We ran r2SCAN+rVV10 on a substitutional Pd impurity at the In site in zinc-blende indium(III) phosphide (remark: this charge state isn't settled) and found that its shortest Pd–P bond length, q = +1 is 2.33 angstrom, its off-center displacement of Pd (charge state +1) is 0.15 angstrom, its shortest Pd–P bond length, q = -1 is 2.35 angstrom and its off-center displacement of Pd (charge state -1) is 0.08 angstrom.